Calculated properties

Ag2ZnSiO4 in Pc, #7, ion: Ag, by: vacancy, directions: 1 by HSE06 (on a learned potential's structures, which DFT didn't relax again where its forces were small, with any size correction from that potential's own relaxations, and in HSE06's lattice) → HSE06 hybrid-functional diffusion barrier of silver vacancies along the easiest route 0.28 eV
HfTaRe2 in Fm-3m, (331) surface by r2SCAN → surface energy 3.33 J/m2
In2Sn in C2/m, #12, (11-1) face by r2SCAN+rVV10 → electron work function 4.00 eV
K2Cu(CO3)2 in Fdd2, #43 by r2SCAN+U → maximum local magnetic moment 0.69 Bohr magnetons, magnetisation μ_0M 0.08 T, FM stabilisation energy against the most favourable competing order 1 meV per magnetic atom
La3Rh4Ge4 in Immm, #71 by r2SCAN → magnetic moment 0.00 μB per atom
Mg2Ga5 in I4/mmm, #139, (101) face by r2SCAN → surface energy 0.79 J/m2
SrCaCd4 in P6/mmm by r2SCAN → theoretical density 5.73 g/cm^3, formation energy ΔE_cp relative to the most competing phases 5 meV per atom, cohesive energy 1.73 eV atom⁻¹, density of states at the Fermi level 0.64 per eV per atom
C54 TiSi2 in Fddd by r2SCAN → minimum over directions of the phonon-limited resistivity ρ at 300 K (r2SCAN, with SOC correction if any) 10.33 μΩ cm
LuMoO4 in C2/c, #15 by HSE06 → calculated smallest direct gap 1.69 eV
Sc2SiTe in R-3m, #166, (10-14) face by r2SCAN → electron work function 4.26 eV
Mn3TeO6 in R-3, #148 by r2SCAN (remark: without scattering by spins) → a-axis lattice thermal conductivity at 300 K (r2SCAN, phonon BTE) 3.56 W/(m K), κ_ph(300 K) parallel to b from the Peierls–Boltzmann equation at the r²SCAN level 3.56 W/(m K), c-axis lattice thermal conductivity at 300 K from the Boltzmann transport equation with r2SCAN 2.97 W/(m K), mean κ_lat at 300 K with no phonon–isotope scattering (r2SCAN phonon BTE) 3.37 W/(m K), lattice thermal conductivity along the most conductive direction at 300 K (BTE, r2SCAN) 3.56 W/(m K)
In3AsS2 in Immm, #71 by r2SCAN+rVV10 → enthalpy of formation -0.51 eV atom⁻¹
Hf2NbTe2 in I4/mmm by the bands' velocities (r2SCAN, with PBEsol's spin-orbit correction) → plasma energy ħω_p calculated with r2SCAN, including any SOC shift 3.40 eV
Hf3SnO8 in P-1, #2 by HSE06 → calculated band gap 5.56 eV
Ba3Fe2Ge4O14 in C2, #5 by HSE06 (remark: without scattering by spins) → κ_ph(300 K) along a from HSE06 Boltzmann transport calculations 1.79 W/(m K), HSE06-BTE κ_l ∥ b at 300 K 1.81 W/(m K), κ_L along c at 300 K (HSE06, phonon BTE) 2.50 W/(m K), κ_L,avg (300 K, isotopically pure, BTE, HSE06) 2.04 W/(m K), HSE06 BTE lattice thermal conductivity κ_L in the best-conducting direction at 300 K 2.51 W/(m K)
HfSiTe in P4/nmm, #129 by r2SCAN+rVV10, from the Fermi surface → average unscreened plasma frequency 3.68 eV